Calculated properties

formula & space group & method & result \\
\hline
Mg4Ni2GeO8 & I4/mmm & r2SCAN+U & maximum altermagnetic spin splitting 0.58 eV; average altermagnetic (AM) splitting of opposite-spin bands 0.063 eV; altermagnetic (AM) stabilisation energy ΔE = min(E_non-AM) − min(E_AM) 29.4 meV per magnetic atom \\
Tl2WCl6 & P4/mnc & r2SCAN+U+rVV10 & maximum altermagnetic spin splitting 0.01 eV; altermagnetic (AM) stabilisation energy ΔE = min(E_non-AM) − min(E_AM) 1.8 meV per magnetic atom \\
Fe4O5 & Cmcm & r2SCAN+U & maximum altermagnetic spin splitting 0.00 eV; average altermagnetic (AM) splitting of opposite-spin bands 0.000 eV; altermagnetic (AM) stabilisation energy ΔE = min(E_non-AM) − min(E_AM) 0.1 meV per magnetic atom \\
LiOsO2(OH)2 & Fdd2 & r2SCAN meta-GGA & maximum altermagnetic spin splitting 0.39 eV; average altermagnetic (AM) splitting of opposite-spin bands 0.073 eV; altermagnetic (AM) stabilisation energy ΔE = min(E_non-AM) − min(E_AM) 219.3 meV per magnetic atom \\
LuCrO3 & R3c & r2SCAN+U & maximum altermagnetic spin splitting 0.15 eV; altermagnetic (AM) stabilisation energy ΔE = min(E_non-AM) − min(E_AM) 4.1 meV per magnetic atom \\
CuF3 & Fd-3m & r2SCAN meta-GGA & maximum altermagnetic spin splitting 0.25 eV; average altermagnetic (AM) splitting of opposite-spin bands 0.041 eV; altermagnetic (AM) stabilisation energy ΔE = min(E_non-AM) − min(E_AM) 2.6 meV per magnetic atom \\
orthorhombic perovskite NaMnF3 & - & r2SCAN meta-GGA & maximum altermagnetic spin splitting 0.01 eV; average altermagnetic (AM) splitting of opposite-spin bands 0.002 eV; altermagnetic (AM) stabilisation energy ΔE = min(E_non-AM) − min(E_AM) 37.4 meV per magnetic atom \\
MnTiO2F2 & I41md & r2SCAN+U & maximum altermagnetic spin splitting 0.34 eV; average altermagnetic (AM) splitting of opposite-spin bands 0.076 eV; altermagnetic (AM) stabilisation energy ΔE = min(E_non-AM) − min(E_AM) 1.2 meV per magnetic atom \\
NaPrTc2O6 & Pmn21 & r2SCAN meta-GGA & maximum altermagnetic spin splitting 0.14 eV; average altermagnetic (AM) splitting of opposite-spin bands 0.014 eV; altermagnetic (AM) stabilisation energy ΔE = min(E_non-AM) − min(E_AM) 60.9 meV per magnetic atom \\
MgMnSe2 & P2221 & r2SCAN meta-GGA & maximum altermagnetic spin splitting 0.42 eV; average altermagnetic (AM) splitting of opposite-spin bands 0.094 eV; altermagnetic (AM) stabilisation energy ΔE = min(E_non-AM) − min(E_AM) 7.3 meV per magnetic atom \\
CsCu2F5 & I41md & r2SCAN+rVV10 & maximum altermagnetic spin splitting 0.24 eV; average altermagnetic (AM) splitting of opposite-spin bands 0.062 eV; altermagnetic (AM) stabilisation energy ΔE = min(E_non-AM) − min(E_AM) 13.5 meV per magnetic atom \\
LiFeO2 & Pnnm & r2SCAN+U & maximum altermagnetic spin splitting 0.62 eV; average altermagnetic (AM) splitting of opposite-spin bands 0.135 eV; altermagnetic (AM) stabilisation energy ΔE = min(E_non-AM) − min(E_AM) 88.7 meV per magnetic atom \\
LiAgCoF6 & Pc & r2SCAN meta-GGA & maximum altermagnetic spin splitting 0.34 eV; average altermagnetic (AM) splitting of opposite-spin bands 0.055 eV; altermagnetic (AM) stabilisation energy ΔE = min(E_non-AM) − min(E_AM) 6.6 meV per magnetic atom \\
Sr2MnO2(BO3) & Ima2 & r2SCAN+U & maximum altermagnetic spin splitting 0.10 eV; average altermagnetic (AM) splitting of opposite-spin bands 0.010 eV; altermagnetic (AM) stabilisation energy ΔE = min(E_non-AM) − min(E_AM) 0.0 meV per magnetic atom \\
MnFe2O2F4 & P42/mnm & r2SCAN+U+rVV10 & maximum altermagnetic spin splitting 0.48 eV; average altermagnetic (AM) splitting of opposite-spin bands 0.182 eV; altermagnetic (AM) stabilisation energy ΔE = min(E_non-AM) − min(E_AM) 18.2 meV per magnetic atom \\
MnFeO3 & Cc & r2SCAN+U & maximum altermagnetic spin splitting 0.18 eV; average altermagnetic (AM) splitting of opposite-spin bands 0.055 eV; altermagnetic (AM) stabilisation energy ΔE = min(E_non-AM) − min(E_AM) 11.3 meV per magnetic atom \\
PbVO3 & Pnma & r2SCAN+U & maximum altermagnetic spin splitting 0.05 eV; average altermagnetic (AM) splitting of opposite-spin bands 0.008 eV; altermagnetic (AM) stabilisation energy ΔE = min(E_non-AM) − min(E_AM) 10.8 meV per magnetic atom \\
Ba2Ni2O5 & C2 & r2SCAN meta-GGA & maximum altermagnetic spin splitting 0.13 eV; average altermagnetic (AM) splitting of opposite-spin bands 0.020 eV; altermagnetic (AM) stabilisation energy ΔE = min(E_non-AM) − min(E_AM) 3.1 meV per magnetic atom \\
Ba4Zn2Fe2O9 & C2 & r2SCAN meta-GGA & maximum altermagnetic spin splitting 0.38 eV; average altermagnetic (AM) splitting of opposite-spin bands 0.084 eV; altermagnetic (AM) stabilisation energy ΔE = min(E_non-AM) − min(E_AM) 0.5 meV per magnetic atom \\
TaMo2O6 & P42nm & r2SCAN+U & maximum altermagnetic spin splitting 0.33 eV; average altermagnetic (AM) splitting of opposite-spin bands 0.077 eV; altermagnetic (AM) stabilisation energy ΔE = min(E_non-AM) − min(E_AM) 1.9 meV per magnetic atom \\
LaCrO3 & Pnma & r2SCAN+U & maximum altermagnetic spin splitting 0.11 eV; average altermagnetic (AM) splitting of opposite-spin bands 0.017 eV; altermagnetic (AM) stabilisation energy ΔE = min(E_non-AM) − min(E_AM) 9.0 meV per magnetic atom \\
MgMn4Se5 & I-4 & r2SCAN+rVV10 & maximum altermagnetic spin splitting 0.24 eV; average altermagnetic (AM) splitting of opposite-spin bands 0.071 eV; altermagnetic (AM) stabilisation energy ΔE = min(E_non-AM) − min(E_AM) 2.9 meV per magnetic atom \\
FeClF & P21 & r2SCAN+U & maximum altermagnetic spin splitting 0.13 eV; average altermagnetic (AM) splitting of opposite-spin bands 0.026 eV; altermagnetic (AM) stabilisation energy ΔE = min(E_non-AM) − min(E_AM) 5.6 meV per magnetic atom \\
Mn2SnCl6 & Pnnm & r2SCAN+U & maximum altermagnetic spin splitting 0.22 eV; average altermagnetic (AM) splitting of opposite-spin bands 0.048 eV; altermagnetic (AM) stabilisation energy ΔE = min(E_non-AM) − min(E_AM) 0.9 meV per magnetic atom \\